cubic SrIrSi(001) surface (P213), slab thickness = 6.4 Å by r²SCAN → N(E) within ~0.2 eV of EF 0.399 states/eV per atom
CoPt2Ni, (100)-oriented film, approximately 9 Å in thickness, {110}-oriented in the parent tetragonal frame, ruthenium in place of the outermost platinum by r²SCAN (remark: doubtful) → work function Φ 4.70 eV